Calculated properties

r2SCAN meta-GGA gives Sc2MgAu3 in P-3m1 a ρλ figure of merit along the worst transport axis of 15.1 ×10⁻¹⁶ Ω m².
r2SCAN meta-GGA gives ScTi2InN in P4/mmm an electric field gradient (EFG) Vzz at nitrogen nuclei of 1.16 ×10²¹ V/m², a η of the EFG at N of 0.00, a size of the N NMR quadrupolar coupling CQ of 0.572 MHz and a N NQR frequency ν_NQR (highest line) of 0.429 MHz.